Calculated properties

[DFT (LDA)] polar o-Hf0.25Zr0.75O2 with 3.12% of the cations replaced by Mg and 1.56% of the O sites left vacant as compensation, fully relaxed, single Zr24Hf7MgO63 SQS (remark: not checked against measurements): mean optical dielectric constant = 5.33
[DFT (r2SCAN)] polar orthorhombic (Pca21) HfO2 with Sr on 3.12% of the cation sites and Mo on 3.12% of the cation sites, stress-free, one quasi-random Hf30SrMoO64 cell (remark: not checked against measurements): mean optical dielectric constant = 4.81
[DFT (r2SCAN)] P42/nmc-phase HfO2 whose cation sites are 12.5% La and whose O sites are 3.12% vacant, the vacancies compensating the dopant, epitaxially strained to the (001) plane of the polar phase at +2% biaxial strain, in its own lowest-energy orientation, single Hf28La4O62 SQS (remark: not checked against measurements; the tetragonal cell is distorted, and is tetragonal only on average): mean optical dielectric constant = 4.58
[DFT (PBEsol)] monoclinic (P21/c) Hf0.75Zr0.25O2 with Ti on 6.25% of the cation sites, stress-free, one quasi-random Hf23Zr7Ti2O64 cell (remark: not checked against measurements): mean optical dielectric constant = 5.17
[hybrid DFT (HSE06)] polar o-ZrO2 with 6.25% of the cations replaced by Ho and 1.56% of the O sites left vacant as compensation, fully relaxed, single Zr30Ho2O63 SQS (remark: not checked against measurements): mean optical dielectric constant = 4.61
[DFT (PBEsol)] HfO2:Si,Sn (6.25 and 6.25 cat%, respectively) in the monoclinic P21/c phase, fully relaxed, single Hf28Si2Sn2O64 SQS (remark: not checked against measurements): mean optical dielectric constant = 4.87
[hybrid DFT (HSE06)] monoclinic (P21/c) HfO2 with Sr on 3.12% of the cation sites and Ta on 6.25% of the cation sites, stress-free, one quasi-random Hf29Ta2SrO64 cell (remark: not checked against measurements): mean optical dielectric constant = 4.30